First-principles data

Crystal, System, Method, Remark, Result
B substituting for Si at the coincidence interface of tetragonal MoSi2(110) with β-Si3N4(0001), "interfacial solute density of one atom per 0.53 nm², 3:1 surface cells in coincidence at 29.9°, Si₃N₄ side strained by 3.1% and 2.8%", r2SCAN, "not checked against measurements; an idealized interface, with no sites tried inside the Si3N4; the solute relaxes over 1 Å off that site", "lowest segregation energy, referenced to a substitutional site in bulk MoSi₂ (negative values favour segregation) -0.91 eV"
Sb substituting for Si at the (211) twin boundary in C11b MoSi2, one solute atom per 0.85 nm², RPBE, not checked against measurements, "lowest segregation energy, referenced to a substitutional site in bulk MoSi₂ (negative values favour segregation) -1.09 eV"
"substitutional P on Mo sites at the MoSi₂(110)/TiN(111) interface (tetragonal MoSi₂, Ti-terminated TiN)", "interfacial solute density of one atom per 0.71 nm², 4:9 surface cells in coincidence at 0.1°, TiN side strained by 0.9% and 0.6%", RPBE, "not checked against measurements; an idealized interface, with no sites tried inside the TiN", "lowest segregation energy, referenced to a substitutional site in bulk MoSi₂ (negative values favour segregation) -3.47 eV"
P substituting for Si at the coincidence interface of tetragonal MoSi2(110) with Si-terminated 3C-SiC(111), "substituting on the most compressed Si site, one solute atom per 0.71 nm², matched at 4:9 surface cells, rotated by 0.1°, SiC strained by -2% and -2.3%", r2SCAN, "not checked against measurements; an idealized interface, with no sites tried inside the SiC", energy change on moving the solute from a substitutional site in bulk MoSi₂ to the segregation site -0.51 eV
Cl substituting for Mo at the metastable form of the coincidence interface of tetragonal MoSi2(110) with O-terminated α-quartz SiO2(0001), "one solute atom per 1.59 nm², matched at 9:7 surface cells, rotated by 19°, SiO2 strained by 4.4% and 4%", RPBE, "not checked against measurements; an idealized interface, with no sites tried inside the SiO2; the partner has distorted; the clean interface may be only metastable; a lower, rearranged form isn't counted; the solute relaxes over 1 Å off that site", "lowest segregation energy, referenced to a substitutional site in bulk MoSi₂ (negative values favour segregation) -6.44 eV"
Mo_Si substitutional defect at the coincidence-site interface of tetragonal-phase MoSi₂(110) and N-terminated WC-structured TaN(0001), "substituting for Si on the interface plane, one antisite atom per 0.71 nm², matched at 4:9 surface cells, rotated by 0.1°, TaN strained by 2.8% and 2.5%", r2SCAN, "not checked against measurements; an idealized interface, with no sites tried inside the TaN; the antisite atom relaxes over 1 Å off that site", energy change on moving the solute from a substitutional site in bulk MoSi₂ to the segregation site -3.18 eV
S substituting for Si at the coincidence interface of tetragonal MoSi2(110) with bcc Ta(110), "A = 1.06 nm² per solute, coincidence lattice of 3:7 surface meshes, azimuthal rotation 24.7°, Ta strained by 1.4% and -3.1%", RPBE, "not checked against measurements; an idealized interface, with no sites tried inside the Ta", "lowest segregation energy, referenced to a substitutional site in bulk MoSi₂ (negative values favour segregation) -1.07 eV"